Simulation summary

With r²SCAN+U, we obtain for Cs1 Fe4 K1 Mn1 O9 (Cmcm, orthorhombic) a largest atomic magnetic moment of 3.97 μ_B, a net magnetization of 0.00 T and an energy gain of the FM state over the most stable alternative spin configuration of -182 meV per magnetic atom.